We ran r2SCAN with the coupling to phonons on Sc3Cu4Ge4 (Immm) and found that its Sommerfeld coefficient γ in r2SCAN is 5.87 mJ/(mol K²).
We ran r2SCAN+U on Ta₂Cr₂O₁₁ (No. 11) and found that its shear modulus is 26 GPa and its Young's modulus is 63 GPa.
When LaAg8Al4 (I4/mmm) is calculated with DFT-r2SCAN, the energy of formation is -0.22 eV/atom.
When As₃Te₂S (No. 164) is calculated with rVV10, the density is 5.40 g/cm³, the energy above competing phases is 13 meV/atom and the states at Fermi level is 0.03 per eV per atom.
When PbTe₂ (101) (No. 140) is calculated with DFT-r2SCAN, the surface energy is 0.22 J/m2.
We ran DFT-r2SCAN on RhCaP (No. 198) and found that its theoretical band gap is 0.00 eV.
We ran r2SCAN+rVV10, for the best-conducting or the mean polarisation on Ga₃Te (No. 166) and found that its energy of the lowest plasmon for the best-conducting or the mean polarisation is 14.68 eV.
When Mo₃Se₃I (No. 148) is calculated with r2SCAN+rVV10, the free path beyond which half of the heat is carried at 300 K by the Boltzmann equation in r2SCAN is 65.5 nm and the share of the heat-carrying phonons' scattering that is by four-phonon collisions at 300 K by the Boltzmann equation in r2SCAN is 2.2 %.